## HfO2:V,N (Pbcn, V cation fraction 6.25%, N anion fraction 3.12%), stress-free, one quasi-random Hf30V2O62N2 cell
r2SCAN+rVV10 results
effective number of nearest neighbors of V: 4.2
average bond distance of V to its bonded neighbors: 1.836 angstrom
effective number of nearest neighbors of Hf: 5.8
average bond distance of Hf to its bonded neighbors: 2.079 angstrom
effective number of nearest neighbors of O: 2.9
average bond distance of O to its bonded neighbors: 2.069 angstrom